Calculated properties

r2SCAN run on IrPdAgF₆ in P4₂nm, No. 102 finished: energy above hull = 58 meV/atom, cohesive energy = 3.54 eV/atom, density = 6.65 g/cm³, formation energy with spin-orbit coupling = -1.404 eV/atom